With rev-vdW-DF2, we obtain for a neutral Pt interstitial in Pt2S2SeTe (P3m1) (24-atom cell) a largest shift of a host atom of 0.283 Å.
With DFT-PBEsol, we obtain for the (11-20) surface of Ti2CN (R-3m) (9.0 Å film) a surface energy of 3.5 J/m².
With PET-OMAD-S (machine-learned potential), we obtain for Zn4HgSe3Te2 (R3m) (remark: without LO-TO splitting) a highest zone-center phonon frequency of 230 cm⁻¹.
Calculations on Rb2Mg2SbBi (P4mm) with DFT-PBE yield a lattice constant a of 4.964 Å and a lattice constant c of 8.737 Å.